First-principles data

formula & space group & system & theory & remark & result \\
\hline
bridged organosilica glass (SiCOH) with 25% CH2 and 75% O bridges (simulated as Si32C16O48H32) & - & reaction Si-C + H2 → Si-H + H-C of one molecule with one Si-C bond, one site picked for a low-lying TS, d(Si–C) = 1.86 Å, attacked Si bound to 1 O + 3 C, leaving C to 2 H + 2 Si, ∠Si–C–X = 99°, 107°, 132° & PBE0-D3(BJ) on r2SCAN+rVV10 geometries & the same calculation in r2SCAN+rVV10 missed its lab check on reaction energies; the glass is a bond-switching model & energy change on reaction, starting from the free gas and the gas-free glass (negative when favoured) 0.33 eV \\
bare Mo(110) & - & reaction [C5H4N]* + Ru(EtCp)2 → EtCp* + [C5H4N]Ru(EtCp)* (Ru(EtCp)2 = bis(ethylcyclopentadienyl)ruthenium) at a full inhibitor layer of pyridine (bound by pyridine → C5H4N* + ½ H2; 4.6 per nm²), 1.54 nm² cell & optB88-vdW//r2SCAN+rVV10 & not checked against measurements; from a constrained structure, not a true saddle & transition-state energy relative to the separated reactants 5.44 eV; energy barrier with respect to the adsorbed state 6.38 eV \\
amorphous In-Ga-Zn oxide (In:Ga:Zn = 1:1:4) & - & O atom (bonded to 1 In and 4 Zn; to 1 In and 3 Zn without the defect; 3.52 Å from the defect) at an O vacancy (charge +2; the missing O was bonded to 2 In, 1 Ga and 1 Zn; nearest metals In at 1.9 Å, Zn at 2.0 Å, Ga at 2.4 Å, In at 2.6 Å and Zn at 3.2 Å) & HSE06 on r2SCAN geometries & such values missed their lab check; a learned potential made the glass & C_Q(¹⁷O) -2.59 MHz \\
low-density a-InGaZnO4 (ρ = 5.24 g/cm³) & - & O atom (bonded to 3 Ga; 3.93 Å from the defect) at interstitial H (charge -1; as H on metal; nearest metals Zn at 1.7 Å, Zn at 1.8 Å, Ga at 3.3 Å, In at 3.5 Å and In at 3.6 Å) & LAK on r2SCAN geometries & such values missed their lab check; a learned potential made the glass; usually not the lowest form at this charge; includes a lasting rearrangement of the glass & C_Q(¹⁷O) 4.77 MHz \\
2H-phase WSe2 (P63/mmc) with 1.56% N-for-Se substitution (dopant concentration 5.0×10²⁰ cm⁻³) & - & bulk layered host at its undoped r2SCAN+rVV10 lattice constants, regularly spaced neutral dopants, without spin-orbit effects & LAK on r2SCAN+rVV10 geometries & not checked against measurements & calculated forbidden energy gap of the dopant-free host 1.201 eV \\
CuHf2Si4 & Cmcm & relaxed using the r2SCAN functional, c the shortest axis and b the longest & r2SCAN + SOC & - & Sharvin conductance per unit area through the (111) plane 0.336 ×10¹⁵ S/m² \\
gaseous Mo(C2H4)(CO)5⁻ & - & doublet, in loosely held pieces, anion of: pentacarbonyl(ethylene)molybdenum & ωB97X-D3(BJ) & - & E_ZPE 2.496 eV \\
ZrO2 & P42/nmc & Mo on Zr's site, with the pure elements as reservoirs & DFT-HSE06 & a hybrid suits this metal reservoir poorly; not checked against measurements & energy of defect formation with the Fermi level at the gap centre 5.46 eV; q minimizing the formation energy E_f(q) at EF = Eg/2 above the VBM 1 e; ΔEf(q = +2) with the Fermi energy at the VBM -0.19 eV; ΔEf(q = +1) with the Fermi energy at the VBM 2.60 eV; ΔEf(q = 0) with the Fermi energy at the VBM 5.66 eV; ΔEf(q = -1) with the Fermi energy at the VBM 10.54 eV \\
a-In–Ga–Zn–O with cation ratio In:Ga:Zn = 1:3:6 & - & O atom (bonded to 1 In, 1 Ga and 2 Zn; 2.94 Å from the defect) at an O vacancy holding one H (charge -1; as H on metal; the missing O was bonded to 1 In, 2 Ga and 1 Zn; nearest metals Ga at 1.7 Å, Ga at 1.7 Å, Zn at 1.9 Å, In at 2.6 Å and Ga at 3.2 Å) & DFT-r2SCAN & such values missed their lab check; a learned potential made the glass; metals trap two of the electrons, and in HSE06 such forms are almost never as stable as charge +1; the sign means little, as η is near 1 & C_Q(¹⁷O) 1.22 MHz; asymmetry parameter η of the electric field gradient tensor 0.93 \\
bare cubic TaN(100), distorted & - & surface Ta atom (bonded to 5 N, and to O of the adsorbate; 0.6 Å below the adsorbate-free surface's top heavy atom; one of 2 alike) beside reacted HCOOH (split into CHO2 (on Ta) and H (on N)), coverage 0.65 per nm² & r2SCAN ΔSCF on r2SCAN+rVV10 geometries & its lab check passed, but had no case like this; the thin slab distorts; the surface is metastable, as it has a lower form; the slab is probably too thin, so it may be 0.4 eV off; its calibration, in a metal, may not carry over; other products may be lower & Ta 4f7/2 XPS peak position on a Fermi-referenced binding-energy scale calibrated with one measured line 24.08 eV \\
amorphous In-Ga-Zn oxide (In:Ga:Zn = 4:1:1) & - & In atom (bonded to 6 O at 2.16 to 2.32 Å), defect-free, quenched sample 4 & DFT-r2SCAN & such values missed their lab check, which had only other elements; a learned potential made the glass & quadrupole coupling constant C_Q of ¹¹⁵In -171 MHz; asymmetry parameter η of the electric field gradient tensor 0.36 \\
wurtzite GaN & P63mc & Li on Ga's site, net spin 3 μB at charge +1 and 2 μB at charge 0 & DD-r2SCAN & the same atoms are lower as another defect; the spin is unsure; such values missed their lab check & vertical emission energy for radiative electron capture at charge state +1 2.73 eV; vertical photoionization energy for hole emission from charge state +1 0.96 eV \\
a-In–Ga–Zn–O with cation ratio In:Ga:Zn = 1:3:2 & - & Ga atom (bonded to 5 O; to 4 O without the defect; 3.64 Å from the defect) at an O vacancy (charge 0; the missing O was bonded to 2 In and 1 Ga; nearest metals Ga at 1.6 Å, In at 1.7 Å, In at 2.2 Å, Zn at 2.7 Å and Ga at 2.7 Å) & DFT-r2SCAN & such values missed their lab check; a learned potential made the glass & ⁷¹Ga quadrupole coupling C_Q (eQV_zz/h) 25.6 MHz; asymmetry parameter η of the electric field gradient tensor 0.18 \\
unsupported 8-cation-layer (011) slab cleaved from ferroelectric o-Hf0.5Zr0.5O2 (Pca21) & - & polar axis c, Hf and Zr in alternate planes, at -1.5% biaxial strain, bare, faces named by its polarization as cut & r2SCAN+rVV10 & this method missed its lab check; the film left that phase as it relaxed, and what it became depends on the search & percentage change from bulk in the separation of cation layers 7 and 8 (labelled from the positively polarised face) -34.5 % \\
Ru5Mg2B4 & Pbam & relaxed using the r2SCAN functional, c the shortest axis and b the longest & DFT-r2SCAN & - & Sharvin conductance per unit area through the (111) plane 0.529 ×10¹⁵ S/m² \\
splitting of the Ge–H bond in GeH2(GeH3)–H (a cluster mimicking Ge) on reaction with HF under aqueous conditions & - & reactants plus 3 explicit H2O, etchant conc. 1 M, direct non-adduct route & r2SCAN-D4/SMD//B3LYP-D4 & this method missed its lab check; the change with temperature is unreliable; ωB97M-V's barriers for Ge and SiGe are far above those from measured etch rates & log₁₀(k_TST/s⁻¹) per bond (80 °C, [etchant] = 1 M) -7.6 \\
a-In–Ga–Zn–O with cation ratio In:Ga:Zn = 1:2:1 & - & O atom (bonded to 3 Ga; 2.82 Å from the defect) at interstitial H (charge +1; as a hydroxyl; nearest metals Ga at 2.4 Å, Ga at 2.4 Å, Ga at 2.7 Å, Ga at 2.8 Å and Ga at 3.2 Å) & DFT-r2SCAN & not checked against measurements; a learned potential made the glass; includes a lasting rearrangement of the glass; without the cell's charged background, about 0.2 eV higher per unit of positive charge; with the core hole its sign may differ & initial-state contribution to the O 1s binding energy shift from the average over O atoms in the defect-free film 0.02 eV; O 1s binding energy shift in the initial-state approximation, relative to the same atom without the defect 0.21 eV \\
zinc-blende GeSi & F-43m & Cr on Ge's site, ordered model, neutral, 2 unpaired electrons, 1e20 defects/cm³ & PBEsol (partly with r2SCAN force constants) + T-matrix and Boltzmann transport & the same calculation in r2SCAN missed its lab check; leaves out scattering by the defect's spin or reorientation; from a small supercell, whose images affect the defect strongly; the real, disordered material conducts heat much less well & relative reduction in κph (300 K) 56 %; increase in inverse thermal conductivity at 300 K 12 m K/kW \\
amorphous In-Ga-Zn oxide (In:Ga:Zn = 2:3:1) & - & O atom (bonded to 1 In and 2 Ga; 2.55 Å from the defect) at interstitial H (charge +1; as a hydroxyl; nearest metals Ga at 2.6 Å, Zn at 2.6 Å, Ga at 2.6 Å, Ga at 2.9 Å and Ga at 3.3 Å) & DFT-r2SCAN & such values missed their lab check; a learned potential made the glass & C_Q(¹⁷O) 6.12 MHz; asymmetry parameter η of the electric field gradient tensor 0.35 \\
Al2IrLi & Fm-3m & monocrystalline with (001) top facet, current flow along [110], zero surface specularity & r2SCAN + a Boltzmann size-effect model & not checked against measurements; its bulk resistivity comes from a calculation that missed its lab check & 295 K resistivity of a square nanowire, 5 nm × 5 nm cross-section 25.8 micro-ohm cm; 295 K resistivity of a square nanowire, 10 nm × 10 nm cross-section 17.8 micro-ohm cm; 295 K resistivity of a square nanowire, 20 nm × 20 nm cross-section 13.7 micro-ohm cm \\
the gas-phase ion-pair formation e⁻ + GeCl2(PMe3) → GeCl2⁻ + PMe3⁺ + e⁻ & - & - & r2SCAN-D4//ωB97X-D3(BJ) & not checked against measurements & 0 K thermochemical threshold energy 7.20 eV \\
the reaction WO2I* → WO2* + I* on Si-terminated tetragonal WSi2(112) & - & - & harmonic transition-state theory on r2SCAN+rVV10//rev-vdW-DF2 & the same calculation in rev-vdW-DF2 missed its lab check on barriers; the surface itself rearranges & log10(k_rev/s⁻¹) at 300 °C, per site at unit coverages 10.9 \\
gaseous GeCl & - & - & PBE0-D3(BJ) & - & r(Ge-Cl) between the central atom and the ligand 2.172 Å; intrinsic atomic orbital charge on the central Ge 0.29 e; QTAIM atomic charge q(Ge) at the central atom 0.58 e \\
HfI3 & P6_3/mcm & - & rev-vdW-DF2 & has imaginary modes & ω_max (no LO–TO splitting) 167 cm-1; E_ZPE 0.016 eV per atom; S_vib at 298 K per mole of formula units 201.3 J/(mol K) \\
diamond-cubic Ge & - & point defect I_Ge & r2SCAN with HSE06 band edges & an unsure finite-size correction; a charge may not be stable; spin-orbit coupling matters here, and is left out; this method missed its lab check & (2+/+) level relative to the valence band maximum 0.24 eV; (2+/+) level's depth below the conduction band minimum 0.52 eV \\
OH-terminated amorphous HfO2 (6.7 OH nm⁻²) & - & surface Hf atom (bonded to 6 O, and to Cl of the adsorbate; 3.1 Å below the adsorbate-free surface's top heavy atom) beside intact adsorbed SiCl4, surface coverage 0.84 nm⁻² & r2SCAN ΔSCF on r2SCAN+rVV10 geometries & its lab check passed, but had no case like this; one small patch, and a learned potential made the glass; its calibration, in a metal, may not carry over; at best metastable, as a reacted form is lower; less sure for a transition metal in a compound & BE(Hf 4f7/2) relative to E_vac of the surface prior to adsorption (single-line experimental calibration) 21.09 eV \\
reaction AuCl(N2)(g) → Au(N2)(g) + Cl(g) & - & - & r2SCAN-D4//ωB97X-D3(BJ) & not checked against measurements; a ligand is only loosely held, with no true bond & bond dissociation energy (BDE) at 0 K 4.49 eV \\
bare a-Al2O3 & - & Ti atom (in Cl3Ti; bonded to 3 Cl, and to 2 O of the surface) of reacted TiCl4 (split into Cl3Ti (on Al and O) and Cl (on Al)), surface coverage 0.90 nm⁻² & HSE06 ΔSCF on r2SCAN+rVV10 geometries & not checked against measurements; one small patch, and a learned potential made the glass; other products may be lower; less sure, as electrons probably drifted into a level that the hole pulls down; less sure for a transition metal in a compound & ΔEB(Ti 2p3/2) relative to Ti bound to 4 Cl in TiCl4(g) -0.63 eV \\
diamond cubic Si & - & point defect Bi_Si, most stable geometry for each charge state & DFT-r2SCAN & - & isotropic elastic dipole in charge state +1 with the Fermi level at the VBM (positive for lattice expansion) 9.6 eV \\
O vacancy near the amorphous La2O3/amorphous SiO2 interface & - & 6.1 Å into the amorphous La2O3 from interface 1, total charge +1, reaction: H in the O vacancy → the vacancy + H on a nearby anion & HISS & one path at one site in one model; may include a change elsewhere in the stack; a lower spin state wasn't relaxed; not checked against measurements & Ea,fwd 2.53 eV; Ea,rev 0.88 eV; total-energy change from initial to final state 1.66 eV \\
Si2N2O & Cmc2_1 & point defect Al_Si, charge -1, atom: N with 2 Si at 1.68 Å and 1 Al at 1.83 Å, 1.8 Å from the defect & DFT-r2SCAN & - & ground-state partial charge on nitrogen from Bader analysis -2.31 e; Δq_Bader(N) relative to the pristine bulk 0.00 e \\
protonolysis reaction TaI5(g) + HCOOH(g) → Ta(HCOO)I4(g) + HI(g) & - & - & ωB97X-D3(BJ) & - & entropy of reaction at 298 K and 1 bar -21.4 J/(mol K); ΔZPE_rxn -12.7 kJ mol⁻¹ \\